Calculated properties

- HgZn3Te4 (Pm), neutral Zn vacancy (site 2 of 3), 32-atom cell, from the pure elements: DFT (r2SCAN) formation enthalpy 2.43 eV
- Rh5Sn7 (I4mm), neutral Sn-on-Rh antisite (10-fold site), 36-atom cell, Sn-rich: hybrid DFT (HSE06) (remark: doubtful: it includes the strain energy of another functional's geometry) formation enthalpy 0.84 eV
- NaInGe2O6 (C2/c), neutral O vacancy (2-fold site), 40-atom cell, from the pure elements: r²SCAN+D3(BJ) formation enthalpy 3.87 eV
- Pd$_6$NiAg (#123), neutral Ag vacancy ($\mathrm{V_{Ag}}$), 32 atoms per supercell, pure elements as reference: DFT (r2SCAN) formation enthalpy 1.45 eV
- Sc$_3$GaAl$_4$N$_8$ (#8), neutral Cu in an interstitial position ($\mathrm{Cu_{i}}$), 32 atoms per supercell, pure elements as reference: MS1 (remark: doubtful: it includes the strain energy of another functional's geometry) formation enthalpy 5.25 eV
- Mg$_3$Hf$_3$Zr (#176), neutral Hf interstitial ($\mathrm{Hf_{i}}$), 28 atoms per supercell, pure elements as reference: DFT (r2SCAN) formation enthalpy 2.39 eV
- BaCu$_2$GaS$_4$ (#121), neutral C in an interstitial position ($\mathrm{C_{i}}$), 32 atoms per supercell, pure elements as reference: DFT (r2SCAN) formation enthalpy 2.74 eV
- La$_3$AlO (#221), neutral Al vacancy ($\mathrm{V_{Al}}$), 40 atoms per supercell, pure elements as reference: DFT (PBEsol) formation enthalpy 2.66 eV